r²SCAN run on GeSi7 [R3m] finished: compression modulus = 94 GPa
a dielectric-dependent hybrid + SOC run on potassium tantalate–lead hafnate heterointerface, pseudomorphic on NdScO₃(001) finished: valence band offset of KTaO₃ with respect to PbHfO₃ = -0.832 eV, theoretical band gap of KTaO₃ = 3.72 eV, theoretical band gap of PbHfO₃ = 3.10 eV
r²SCAN+rVV10 run on Cccm SrGa2Te4(110) on P-3m1 MgBr2(0001), fit 2 finished: separation work = 0.112 J m-2, shortest film–substrate distance = 3.70 Å, potential step due to the interface dipole = 0.0661 eV
r²SCAN run on Sc₃Si₅/Cd₂SeTe(110) contact finished: interfacial energy γ = 0.131 J m-2
r²SCAN+rVV10 with HSE06 band edges run on film of ruthenium(0001) on magnesium gallate (001) finished: E_c − E_F at the interface = 1.45 eV
r²SCAN+rVV10 with HSE06 band edges run on cubic Ca₃SnO(110)/cubic beryllium sulfide (110) finished: valence band offset of Ca₃SnO with respect to BeS = 4.00 eV, conduction band offset of Ca₃SnO with respect to BeS = 0.165 eV
r²SCAN+rVV10 with HSE06 band edges run on rhombohedral RbHoO₂(0001)/hexagonal gallium(II) sulfide (0001) (remark: 4f levels left out) finished: valence band offset of RbHoO₂ with respect to GaS = 1.17 eV, conduction band offset of RbHoO₂ with respect to GaS = 3.96 eV
r²SCAN+rVV10 with HSE06 band edges run on SrFI/molybdenum disulfide vdW heterojunction finished: conduction band offset of SrFI with respect to MoS₂ = 2.39 eV
r²SCAN run on solid solution of antimony in aluminum at a temperature of 400 K finished: Gibbs energy of GB segregation = -0.717 eV, solute segregation energy at the strongest trapping site = -1.02 eV, volume misfit of the solute atom = 12.3 Å³
r²SCAN+rVV10 run on rhombohedral barium orthovanadate (0001)/orthorhombic tantalum(V) nitride (110) finished: separation work = 0.923 J m-2, shortest film–substrate distance = 2.08 Å, potential step due to the interface dipole = -3.65 eV
r²SCAN+rVV10 run on hexagonal magnesium(101̄0)/tetragonal iron(II) fluoride (110), coincidence cell 3 finished: shortest film–substrate distance = 1.90 Å, potential step due to the interface dipole = -0.548 eV
r²SCAN+rVV10 run on cubic tantalum carbide (100)/cubic rubidium oxide (100) finished: shortest film–substrate distance = 3.38 Å, potential step due to the interface dipole = 2.17 eV
r²SCAN+rVV10 run on hexagonal calcium monophosphide (101̄0)/orthorhombic barium titanate (010) finished: separation work = 1.25 J m-2, shortest film–substrate distance = 1.67 Å, potential step due to the interface dipole = -1.18 eV
r²SCAN+rVV10 run on orthorhombic vanadium monoboride (001)/tetragonal zirconia(100), coincidence cell 2 finished: shortest film–substrate distance = 1.42 Å, potential step due to the interface dipole = 1.26 eV
r²SCAN+rVV10 with HSE06 band edges run on monolayer HfS2 on Ag(111) (remark: this method failed a lab check: a barrier's change between two contacts, against spectra) finished: E_c − E_F at the interface = 0.242 eV, E_F − E_v at the interface = 1.81 eV
r²SCAN+rVV10 with HSE06 band edges run on cubic indium antimonide (110)/monoclinic magnesium tungstate (010) finished: valence band offset of InSb with respect to MgWO₄ = 3.18 eV, conduction band offset of InSb with respect to MgWO₄ = -1.54 eV